1. bare Co(0001), surface Co atom (bonded to 9 Co, and to Cl of the adsorbate; 0.1 Å above the adsorbate-free surface's top heavy atom; one of 3 alike) beside reacted SiHCl3 (split into Cl2Si (on Co), H (on Co) and Cl (on Co)), coverage 1.19 per nm²: r²SCAN ΔSCF on r²SCAN+rVV10 geometries (remark: its lab check passed, but had no case like this; its calibration, in a metal, may not carry over; other products may be lower; about the mean of a spin-split line) core-level Co 2p3/2 binding energy (from the Fermi level, calibrated to one measured line) 778.30 eV
2. clean CoSi2(111) with the surface stacking sequence Si/Co/Si, surface Co atom (bonded to H and 7 Si; 0.5 Å below the adsorbate-free surface's top heavy atom) beside adsorbed atomic H, adsorption density 0.91 nm⁻²: PBEsol ΔSCF on r²SCAN+rVV10 geometries (remark: its lab check passed, but had no case like this; its calibration, in a metal, may not carry over) core-level Co 2p3/2 binding energy (from the Fermi level, calibrated to one measured line) 778.47 eV